Simulation summary

Within PET-MAD-S 1.6+D3(BJ) (machine-learned potential), CaSbS2F (P4/nmm) is found to have a formation energy of -2.0 eV per atom.
Within r²SCAN+D4, In3S4 (C2/m) is found to have a formation energy of -0.7 eV per atom.
In3P2As (Immm) was studied in RPA@r²SCAN, where its formation energy equals -0.1 eV per atom.
Within HSE06, Mn2Ni3Ge (P63/mmc) is found to have a formation energy of -0.4 eV per atom.
hexagonal BaRh3Cd2 (P6/mmm) was studied in r2SCAN, where its formation energy equals -0.2 eV per atom.
rhombohedral MnPtO3 (R-3) was studied in RPA@r²SCAN, where its formation energy equals -1.1 eV per atom.
Within r²SCAN+rVV10, monoclinic WSn2S6 (C2/m) is found to have a formation energy of -0.5 eV per atom.
Within r²SCAN+SOC, hexagonal PtAg3 (P63/mmc) (input structure: Cmcm, No. 63) is found to have a formation energy of 0.1 eV per atom.
Within r²SCAN+D3(BJ), orthorhombic YSe5 (Cmcm) is found to have a formation energy of -0.8 eV per atom.
Within HSE06, Mg6ZnAl (P4/mmm) (remark: doubtful: it includes the strain energy of another functional's geometry) is found to have a formation energy of 0.0 eV per atom.
Within rev-vdW-DF2, Ga2SeS (R3m) (R3m order with 50% unlike pairs) is found to have a formation energy of -0.6 eV per atom.
Within SevenNet-l3i5 (machine-learned potential), rhombohedral GdAgAl4Ge2 (R-3m) is found to have a formation energy of -0.3 eV per atom.
C30H16N9 (P-1) was studied in BEEF-vdW, where its formation energy equals 0.1 eV per atom.
trigonal La2Y3ScO9 (P3m1) was studied in r2SCAN, where its formation energy equals -3.8 eV per atom.
Within PBEsol, monoclinic Al2Si2O7 (P21/m) is found to have a formation energy of -2.9 eV per atom. In the lab, Al2Si2O7 (metakaolinite) shows a formation enthalpy of -792.7 kcal/mol (298 K).
WZrTe4 (Cmm2) was studied in MACE-MPA-0 (machine-learned potential) (remark: doubtful: it includes the strain energy of another functional's geometry), where its formation energy equals -0.4 eV per atom.